{"compound": "rhombohedral antimony", "system": "-1% biaxial strain in the (11-20) plane", "method": "HSE12", "remark": "doubtful: the k-mesh, or the interpolation on it, may be too coarse", "density of states within about 0.2 eV of the Fermi level [states/eV per atom]": 0.044}
{"compound": "Co2NiAl3", "space_group": "P4/mmm", "method": "r²SCAN+rVV10", "density of states within about 0.2 eV of the Fermi level [states/eV per atom]": 0.560}
{"compound": "NbTiSi", "space_group": "P-62m", "method": "rev-vdW-DF2", "density of states within about 0.2 eV of the Fermi level [states/eV per atom]": 0.867}
{"compound": "HfTiAl6", "space_group": "P4/mmm", "method": "vdW-DF3-opt1", "density of states within about 0.2 eV of the Fermi level [states/eV per atom]": 0.550}
{"compound": "ZrAuGa", "space_group": "P63/mmc", "method": "LDA", "density of states within about 0.2 eV of the Fermi level [states/eV per atom]": 0.723, "energy relative to the F-43m structure [meV/atom]": -27.69}
{"compound": "SrMgGaGe2", "space_group": "I-4m2", "method": "HSE06", "density of states within about 0.2 eV of the Fermi level [states/eV per atom]": 0.297, "shear modulus (Hill average) [GPa]": 19.04, "Young's modulus (Hill average) [GPa]": 50.80, "elastic constant C11 [GPa]": 86.96, "elastic constant C12 [GPa]": 26.31, "elastic constant C13 [GPa]": 38.30}
{"compound": "Au3AgZn4", "space_group": "R-3m", "system": "+2.25% shear strain between [0001] and [11-20]", "method": "HSE06", "density of states within about 0.2 eV of the Fermi level [states/eV per atom]": 0.216, "energy relative to the unstrained cell [meV/atom]": 0.636, "shear stress [GPa]": 0.613}
{"compound": "LaYAl2", "space_group": "P4/mmm", "method": "HSE06", "density of states within about 0.2 eV of the Fermi level [states/eV per atom]": 0.335, "shear modulus (Hill average) [GPa]": 38.83, "Young's modulus (Hill average) [GPa]": 95.43, "elastic constant C11 [GPa]": 80.55, "elastic constant C12 [GPa]": 47.99, "elastic constant C13 [GPa]": 45.01}
{"compound": "Nb3IrPt2", "space_group": "P4/mmm", "method": "rev-vdW-DF2", "density of states within about 0.2 eV of the Fermi level [states/eV per atom]": 0.686}
{"compound": "NiAuSn", "space_group": "I4/mmm", "method": "r²SCAN+rVV10", "density of states within about 0.2 eV of the Fermi level [states/eV per atom]": 0.631}
{"compound": "Nb4VN5", "space_group": "Amm2", "method": "WC", "density of states within about 0.2 eV of the Fermi level [states/eV per atom]": 0.148}
{"compound": "RhGe2", "space_group": "I4/mcm", "method": "MS-B86bl", "density of states within about 0.2 eV of the Fermi level [states/eV per atom]": 0.399}